Formula, Space group, Case, Functional, Result
ZrTiN2, P3m1, "substitutional carbon impurity at the nitrogen site (CN) (site 2 of 6), C doping level: 5.56%", LDA, average DOS within approximately ±0.4 eV of the Fermi level 0.357 states/eV per atom
MgNbIrNi, F-43m, -, AM05, average DOS within approximately ±0.4 eV of the Fermi level 0.869 states/eV per atom
IrCuAl2, Fm-3m, "substitutional lead impurity at the aluminum site (PbAl), 1 of 16 replaced", AM05, average DOS within approximately ±0.4 eV of the Fermi level 0.378 states/eV per atom
Pt7Cu5, C2/m, -, HSE06, average DOS within approximately ±0.4 eV of the Fermi level 0.576 states/eV per atom
Sc2V2GeSi, P4mm, "substitutional hafnium impurity at the scandium site (Hf_Sc) (5-fold site), Hf doping level: 25%", MGGAC, average DOS within approximately ±0.4 eV of the Fermi level 0.670 states/eV per atom; degree of spin polarisation around EF -10.55 %; net spin magnetisation per cell 1.849 Bohr magnetons; maximum spin magnetic moment on a single atom 0.237 Bohr magnetons
Ti2WSi2, P4/mbm, -, r2SCAN, average DOS within approximately ±0.4 eV of the Fermi level 0.420 states/eV per atom
Ru6NiAl7, R-3, "Hg substituting for Al (next to 2 Ni and 6 Ru), 1 in 14", TM, average DOS within approximately ±0.4 eV of the Fermi level 0.677 states/eV per atom
Y7Pt2Se2, Imm2, "neutral Pt vacancy, 33-atom cell", OFR2, average DOS within approximately ±0.4 eV of the Fermi level 0.880 states/eV per atom